Simulation summary

formula & symmetry & case & theory & Bader charge of the Cd atom (defect charge 0) [e] \\
\hline
Zn4SeS3 & P-43m & Cd on Zn's site, an ordered alloy & r2SCAN & 0.89 \\